{"compound": "ordered HfS₁.₅Se₀.₅", "space_group": "P3m1", "system": "neutral point defect v_S (site 2 of 3), 24 atoms/cell", "method": "PBE+D3(BJ)", "mean outward NN displacement Δr around the defect [Å]": 0.053, "displacement d_max of the most displaced host atom [Å]": 0.053}
{"compound": "bismuth(III) telluride (Bi₂Te₃)", "space_group": "R3̄m", "system": "atomically thin sheet, 1 ML", "measured": "bulk Bi2Te3 (R-3m): smallest direct gap = 0.18 eV", "method": "LDA", "calculated min. direct gap [eV]": 1.189}
{"compound": "TiSnSi₂O₈", "space_group": "P3", "method": "PBE", "remark": "doubtful: the cell and its end members may not have kept one structure", "alloy formation enthalpy from the P321 parent compounds TiSiO₄ and SnSiO₄ [meV atom⁻¹]": 4.359}
{"compound": "C54 titanium disilicide (001) surface", "system": "thickness t = 4.3 Å", "method": "PBEsol", "surface energy [J m⁻²]": 2.08}
{"compound": "AgCuAu₂Sn₂", "space_group": "Immm", "method": "PBE", "density of states N(E) averaged over approximately EF ± 0.2 eV [states/eV per atom]": 0.360}
{"compound": "ordered Zr₀.₂Ti₀.₈N", "space_group": "C2/m", "system": "point defect Sn_Ti (site 2 of 2), on 1 of 12 sublattice sites", "method": "r2SCAN+rVV10", "density of states N(E) averaged over approximately EF ± 0.4 eV [states/eV per atom]": 0.386}
{"compound": "CrHf₂CN₂", "space_group": "P3m1", "method": "PBEsol", "lattice parameter a [Å]": 3.173, "c lattice constant [Å]": 7.349}
{"compound": "HfZrS₂Se₂", "space_group": "Cm", "system": "atomically thin sheet, 2-layer", "method": "r2SCAN+D3(BJ)", "calculated min. direct gap [eV]": 0.995}
{"compound": "MgSnGe2O4", "system": "sheet", "method": "MACE-MPA-0 (machine-learned potential)", "maximum zone-centre phonon frequency ω_max of the modelled cell [1/cm]": 556.1}
{"compound": "YGa3O6", "space_group": "R3", "method": "PBEsol", "remark": "doubtful: it includes the strain energy of another functional's geometry", "alloy formation enthalpy from the R3̄c parent compounds Y₂O₃ and Ga₂O₃ [meV atom⁻¹]": 44.23}
{"compound": "zinc metasilicate (ZnSiO₃)", "space_group": "C2/m", "measured": "ZnSiO3 (phase not stated): formation enthalpy = -1232 kJ/mol (298 K)", "method": "AM05", "remark": "doubtful: it includes the strain energy of another functional's geometry", "formation energy [eV per atom]": -2.07}
{"compound": "ε-Cu₃Sn (100) surface", "space_group": "Pmmn", "system": "thickness t = 6.4 Å", "method": "r2SCAN", "remark": "doubtful: it includes the strain energy of another functional's geometry", "surface energy [J m⁻²]": 1.00}
{"compound": "AuSbTe2", "space_group": "R3m", "method": "PBEsol", "lowest optical phonon frequency at Γ (imaginary shown as negative) [1/cm]": 76.44}
{"compound": "ordered Sb₂Se₀.₅Te₂.₅", "space_group": "C2/m", "system": "atomically thin sheet, 1 ML", "method": "LAK", "E_vac − E_VBM [eV]": 4.83}
{"compound": "ordered Ge₀.₄Si₀.₆", "space_group": "Cm", "system": "point defect P_Si (site 4 of 6), on 1 of 18 sublattice sites", "method": "PBEsol", "energy of substitution [eV]": 0.27}
{"compound": "WMo3Se8", "space_group": "P-6m2", "system": "neutral Se vacancy (site 3 of 4), 36-atom cell, from the pure elements", "method": "LDA", "remark": "doubtful: it includes the strain energy of another functional's geometry", "E_f [eV]": 3.30}
{"compound": "ordered AlP₀.₇₅As₀.₂₅ (112̄0) surface", "space_group": "R3m", "system": "thickness t = 3.9 Å", "method": "HSE06", "calculated band gap [eV]": 2.95}
{"compound": "VTaC₂", "space_group": "P6̄", "method": "PBEsol", "lattice parameter a [Å]": 5.146, "c lattice constant [Å]": 5.799, "density [g/cm3]": 9.586, "average nearest-neighbour interatomic distance [Å]": 2.041, "average distance between Ta and its 6 nearest neighbours [Å]": 2.186}
{"compound": "Ga4PAs2Sb", "space_group": "Cm", "method": "PBE", "cell volume per atom [Å³ per atom]": 24.5}
{"compound": "TiVS₄", "space_group": "P3̄m1", "system": "point defect Al_V, biaxial ε∥ = -2.4% on (0001), doping level 1/4", "method": "PBE+D3(BJ)", "remark": "doubtful", "total spin moment per cell [μ_B]": 0.529}
{"compound": "Sn3PtSe8", "space_group": "P-3m1", "system": "neutral Sn interstitial, 36-atom cell", "method": "SCAN", "calculated HOMO-LUMO gap [eV]": 0.000}
{"compound": "germanium monosulfide (GeS)", "space_group": "R3m", "system": "point defect Sb_S, -3% equibiaxial strain parallel to (0001), Sb doping level 6.25%", "method": "PBE", "remark": "doubtful", "c lattice constant [Å]": 11.33}
{"compound": "GaAlB₂N₄", "space_group": "P3m1", "system": "point defect C_N (next to 1 B), on 1 of 16 sublattice sites", "method": "SevenNet-0 (machine-learned potential)", "energy of substitution [eV]": 3.02}
{"compound": "MnFeCo", "space_group": "P3m1", "method": "PBE", "density of states N(E) averaged over approximately EF ± 0.2 eV [states/eV per atom]": 1.375, "average vF [10⁵ m/s]": 2.930}
{"compound": "MgAg₂La", "system": "film, in (110) orientation,, ca. 10 Å thick, in the ordered crystal's own setting, outermost La sites occupied by Ca", "method": "RPBE", "WF [eV]": 2.17}
{"compound": "NaLaOSe (112̄0) surface", "space_group": "R3m", "system": "thickness t = 12.0 Å", "method": "r2SCAN", "CBM depth below vacuum [eV]": 2.03}
{"compound": "Zr₃SnS₈", "space_group": "P3̄m1", "system": "atomically thin sheet, 2-layer", "method": "PBE+D3(BJ)", "WF [eV]": 6.51}
{"compound": "c-silicon (001) surface", "system": "H-terminated 5.4 Å slab", "measured": "bulk Si (Fd-3m): smallest direct gap = 3.4 eV (300 K)", "method": "LDA", "calculated min. direct gap [eV]": 1.890}
{"compound": "NbMo", "space_group": "Cmmm", "system": "(100) surface, 6.4 Å film", "method": "PBEsol", "surface energy [J m⁻²]": 3.48}
{"compound": "ordered Sn₁.₅Ge₁.₅N₄", "space_group": "Pm", "method": "SCAN", "calculated width of the largest electronic gap close to EF [eV]": 1.025, "calculated HOMO-LUMO gap [eV]": 1.025}
{"compound": "lanthanum dodecaboride (LaB₁₂)", "space_group": "Fm3̄m", "system": "(001) slab, thickness t = 3.8 Å", "method": "PBE+D3", "surface energy [J m⁻²]": 3.55}
{"compound": "HfVS4", "space_group": "C2/m", "system": "sheet, 1 layer", "method": "PBE+D3(BJ)", "cleavage energy [J m⁻²]": 0.49}